DFT results

Q: What does r2SCAN+rVV10 give for a surface Al atom (bonded to 9 Al, and to N of the adsorbate; 0.1 Å above the adsorbate-free surface's top heavy atom; one of 2 alike) beside reacted NO (split into N (on Al) and O (on Al)) on adsorbate-free Al(111) (adsorption density 0.91 nm⁻²) (remark: other products may be lower)?
A: The minimum Al–Al bond length is 2.76 Å, the longest Al–Al bond is 2.99 Å and the Al–N bond length to the adsorbate is 1.83 Å.